Computed values

orthorhombic NaO (space group Immm) | optB86b-vdW | directionally averaged hole effective mass (harmonic mean) 2.927 mₑ
CaCl2-type CaBr2 (space group Pnnm) | PBE+D3(BJ) | directionally averaged hole effective mass (harmonic mean) 0.924 mₑ